First-principles data

Within r2SCAN meta-GGA, Ag substituting for Cu at the (112)[1-10] symmetric tilt grain boundary in θ-CuAl2 (1.21 solute atoms/nm²) (remark: not checked against measurements; may include another fault beside the boundary; a lower structure may exist) is found to have a most-stable-site segregation energy, bulk CuAl2 same-site reference, negative when bound of -0.44 eV.